DFT results

1. bare Rh(111), O atom (bonded to C and Si, and to Rh of the surface; one of 3 alike) of intact adsorbed Si(OEt)4, coverage 1.01 per nm²: PBEsol ΔSCF on r²SCAN+rVV10 geometries (remark: its lab check passed, but had no case like this; the hole is probably overscreened in this small cell) core-level O 1s binding energy (from the Fermi level, calibrated to one measured line) 532.78 eV
2. am-InGaZnO4 with a surface OH concentration of 6.9 per nm², surface O atom (bonded to H and In, and to Al of the adsorbate; 0.2 Å above the adsorbate-free surface's top heavy atom) beside intact adsorbed AlMe2Cl, surface coverage 0.86 nm⁻²: r²SCAN ΔSCF on r²SCAN+rVV10 geometries (remark: its lab check passed, but had no case like this; one small patch, and a learned potential made the glass; the surface is metastable, as it has a lower form; a bond of the surface opens) core-level O 1s binding energy (from the vacuum level of the adsorbate-free surface, calibrated to one measured line) 537.36 eV, core-level O 1s binding-energy shift (relative to the substrate's own line) 2.81 eV, initial-state part of the O 1s shift (relative to the substrate's own line) 1.31 eV, final-state (screening) part of the O 1s shift (relative to the substrate's own line) 1.50 eV
3. adsorbate-free Ru(0001), O atom (in C5H7O2; bonded to C, and to Ru of the surface; O-C 1.25 Å, O-surface Ru 2.13 Å) of the adsorbed product of the step Cu(acac)2 → Cu(acac)* + acac*, surface coverage 0.99 nm⁻²: r²SCAN ΔSCF on r²SCAN+rVV10 geometries (remark: its lab check passed, but had no case like this; the product may have lower forms) core-level O 1s binding energy (from the Fermi level, calibrated to one measured line) 531.30 eV
4. amorphous Al2O3 with 7.2 F per nm², surface O atom (bonded to 3 Al; 3.7 Å below the adsorbate-free surface's top heavy atom) beside reacted GaMe3 (split into C2H6Ga (on F) and CH3 (on Al)), coverage 0.90 per nm²: PBEsol ΔSCF on r²SCAN+rVV10 geometries (remark: its lab check passed, but had no case like this; one small patch, and a learned potential made the glass; the surface is metastable, as it has a lower form; other products may be lower) core-level O 1s binding energy (from the vacuum level of the adsorbate-free surface, calibrated to one measured line) 537.46 eV, core-level O 1s binding-energy shift (relative to the substrate's own line) -0.28 eV
5. (100) surface of Si0.5Ge0.5 with each dimer capped by OH at silicon and H at germanium, the groups alternating sides along the row, O atom (in C2H4O2; bonded to C, and to Si of the surface) of reacted acetic acid (inserted into a surface Ge-Si bond), surface coverage 0.82 nm⁻²: HSE06 ΔSCF on r²SCAN+rVV10 geometries (remark: one random arrangement of the alloy; other products may be lower) core-level O 1s binding energy (from the vacuum level of the adsorbate-free surface, calibrated to one measured line) 536.23 eV
6. bare β-Si3N4(0001), O atom (in CH3O; bonded to C, and to Si of the surface) of reacted MeOH (split into CH3O (on Si) and H (on N)), coverage 0.67 per nm²: PBEsol ΔSCF on r²SCAN+rVV10 geometries (remark: its lab check passed, but had no case like this; the surface is metastable, as it has a lower form; other products may be lower) core-level O 1s binding energy (from the vacuum level of the adsorbate-free surface, calibrated to one measured line) 537.44 eV
7. (NH2 + H)/Si(100)-(2×1) (one pair per dimer, all NH2 on one side of the row), O atom (in ClMoO2; bonded to Mo; one of 2 alike) of the adsorbed product of the step N-H* + MoO2Cl2 → N-MoO2Cl* + HCl, surface coverage 0.85 nm⁻²: r²SCAN ΔSCF on r²SCAN+rVV10 geometries (remark: its lab check passed, but had no case like this; the product may have lower forms; less sure, as electrons probably drifted into a level that the hole pulls down) core-level O 1s binding energy (from the vacuum level of the adsorbate-free surface, calibrated to one measured line) 535.03 eV
8. hydroxyl-covered monoclinic HfO2(-111) with OH densities of 2.3 nm⁻² (terminal) and 2.3 nm⁻² (bridging), surface O atom (bonded to H and 2 Hf, and to Hf of the adsorbate; 0.5 Å below the adsorbate-free surface's top heavy atom) beside reacted HfBr4 (split into Br3Hf (on Hf and O) and Br (on Hf)), surface coverage 0.76 nm⁻²: r²SCAN ΔSCF on r²SCAN+rVV10 geometries (remark: its lab check passed, but had no case like this; other products may be lower) core-level O 1s binding energy (from the vacuum level of the adsorbate-free surface, calibrated to one measured line) 537.51 eV, core-level O 1s binding-energy shift (relative to the substrate's own line) 2.31 eV, initial-state part of the O 1s shift (relative to the substrate's own line) 1.46 eV, final-state (screening) part of the O 1s shift (relative to the substrate's own line) 0.85 eV
9. bare Cu(111), O atom (bonded to H and C, and to Cu of the surface; donating an H bond to O) of intact adsorbed hexafluoroacetylacetone (enol), coverage 1.14 per nm²: PBEsol ΔSCF on r²SCAN+rVV10 geometries (remark: its lab check passed, but had no case like this) core-level O 1s binding energy (from the Fermi level, calibrated to one measured line) 532.38 eV
10. low-cristobalite SiO2 (101) facet terminated by single silanols at 4.9/nm², O atom (in C3H11HfO3Si; bonded to H and Hf; accepting an H bond from O; one of 2 alike) of the adsorbed product of the step Hf-O-H* + SiMe3(NMe2) → Hf-O-SiMe3* + HNMe2 (earlier: HfCl4 binds at O-H and loses Cl as HCl, then H2O replaces the grafted group's Cl with OH, releasing HCl (three times)), surface coverage 0.61 nm⁻²: HSE06 ΔSCF on r²SCAN+rVV10 geometries (remark: its lab check passed, but had no case like this; the product may have lower forms) core-level O 1s binding energy (from the vacuum level of the adsorbate-free surface, calibrated to one measured line) 537.63 eV, core-level O 1s binding-energy shift (relative to the substrate's own line) -0.33 eV
11. hydroxylated wurtzite ZnO(0001) surface with 5.6 OH per nm² in bridge sites, O atom (in C2H3O2; bonded to C, and to Zn of the surface; one of 2 alike) of reacted acetic acid (split into C2H3O2 (on Zn) and H (on O)), surface coverage 0.92 nm⁻²: PBEsol ΔSCF on r²SCAN+rVV10 geometries (remark: the slab has an unscreened polarization field; the slab's own field lowers the top's lines by roughly 0.2 eV against the substrate's; other products may be lower) core-level O 1s binding energy (from the vacuum level of the adsorbate-free surface, calibrated to one measured line) 535.23 eV, core-level O 1s binding-energy shift (relative to the substrate's own line) 1.71 eV
12. O-covered Ir(111) (0.25 ML, fcc sites, 2×2), surface O atom (bonded to Ir, and to C and Mo of the adsorbate; 0.9 Å above the adsorbate-free surface's top heavy atom) beside intact adsorbed Mo(CO)6, surface coverage 0.98 nm⁻²: RPBE ΔSCF on r²SCAN+rVV10 geometries (remark: its lab check passed, but had no case like this; partly dissociated, with a bond stretched by over 18%; at best metastable, as a reacted form is lower; a bond of the surface opens) core-level O 1s binding energy (from the Fermi level, calibrated to one measured line) 532.00 eV
13. bare bixbyite In2O3(111), surface O atom (bonded to 3 In, and to Hf of the adsorbate; 0.1 Å above the adsorbate-free surface's top heavy atom) beside the adsorbed product of the step HfCl4 → HfCl3* + Cl*, coverage 0.56 per nm²: HSE06 ΔSCF on r²SCAN+rVV10 geometries (remark: its lab check passed, but had no case like this; the product may have lower forms) core-level O 1s binding energy (from the vacuum level of the adsorbate-free surface, calibrated to one measured line) 534.74 eV, core-level O 1s binding-energy shift (relative to the substrate's own line) -0.16 eV
14. amorphous Al2O3 between TiN(001) electrodes with 5.2 more O per nm², added O atom (bonded to 5 Ti at 2.06 to 2.25 Å; in the electrode's outer plane) at O on N's site (in the electrode's outer plane) in a stack: LAK ΔSCF on r²SCAN geometries (remark: atoms' shifts narrowly missed their lab check; one small model of the interface; the stack has a lower, rebuilt form; the oxide's binding energies are probably too high) core-level O 1s binding energy (from the Fermi level, calibrated to one measured line) 530.62 eV
15. bare NiSi(010), in the setting Pnma, whose b is the shortest axis, O atom (bonded to H and C, and to Si of the surface) of intact adsorbed MeOH, coverage 0.89 per nm²: RPBE ΔSCF on r²SCAN+rVV10 geometries (remark: its lab check passed, but had no case like this; the thin slab distorts; the surface is metastable, as it has a lower form) core-level O 1s binding energy (from the Fermi level, calibrated to one measured line) 534.02 eV
16. adsorbate-free Al(111), O atom (bonded to 3 Al of the surface) of adsorbed atomic O, surface coverage 0.91 nm⁻²: PBEsol ΔSCF on r²SCAN+rVV10 geometries (remark: its lab check passed, but had no case like this) core-level O 1s binding energy (from the Fermi level, calibrated to one measured line) 531.04 eV